First-principles data

Sc<sub>2</sub>GeTe (P3m1) (P3m1 ordered phase, 38% dissimilar pairs) was studied in DFT (PBEsol), where its ΔE<sub>f</sub> equals -0.96 eV/atom. KHf<sub>2</sub>PbSe<sub>6</sub> (C2/c) was studied in DFT (r2SCAN), where its ΔE<sub>f</sub> equals -1.18 eV/atom. Within DFT (r2SCAN), ordered Na<sub>1.5</sub>Rb<sub>0.5</sub>KBi (P3m1) is found to have a ΔE<sub>f</sub> of -0.44 eV/atom. Sc<sub>2</sub>S<sub>2</sub>Se (R-3m) was studied in r²SCAN+D3(BJ), where its ΔE<sub>f</sub> equals -2.11 eV/atom. Within DFT (LDA), Ru<sub>4</sub>Au<sub>5</sub> (I4/mmm) (remark: doubtful: it includes the strain energy of another functional's geometry) is found to have a ΔE<sub>f</sub> of 0.32 eV/atom. Within DFT (r2SCAN), Ga<sub>2</sub>BiSb (P-4m2) (P-4m2 ordered phase, 17% dissimilar pairs) is found to have a ΔE<sub>f</sub> of -0.12 eV/atom. Within DFT (LDA), ordered W<sub>0.6</sub>Mo<sub>0.4</sub>N (Cm) (remark: doubtful: it includes the strain energy of another functional's geometry) is found to have a ΔE<sub>f</sub> of -0.61 eV/atom. Co<sub>3</sub>Pb (Cmcm) was studied in hybrid DFT (HSE06) (remark: doubtful), where its ΔE<sub>f</sub> equals 0.12 eV/atom. Within hybrid DFT (HSE06), Hf<sub>2</sub>Ti<sub>7</sub>C<sub>6</sub> (P1) (remark: doubtful: it includes the strain energy of another functional's geometry) is found to have a ΔE<sub>f</sub> of -0.86 eV/atom. KIrO<sub>2</sub> (P-3m1) was studied in SevenNet-0 (machine-learned potential), where its ΔE<sub>f</sub> equals -0.85 eV/atom. Within DFT (PBEsol), TiMoCN (P4/mmm) is found to have a ΔE<sub>f</sub> of -0.78 eV/atom. Within DFT (r2SCAN), Au8In (I4/mmm) is found to have a ΔE<sub>f</sub> of -0.06 eV/atom.